Simulation summary

r2SCAN meta-GGA run on Co2ThB2 [I4/mmm, no. 139] finished: formation energy = -0.48 eV/atom